Simulation summary

TiZrWN$_3$ in P$\bar{6}$
functional: GGA-PBEsol
C33: 771.3 GPa
C44: 178.8 GPa
Drude ħω_p (rms average over x, y and z): 3.357 eV
intraband plasma frequency ω$_p$ (E ∥ ab): 3.539 eV
bare c-axis plasma frequency ω$_p$,c: 2.959 eV
directionally averaged resistivity–mean free path product: 14.49 10⁻¹⁶ Ω m²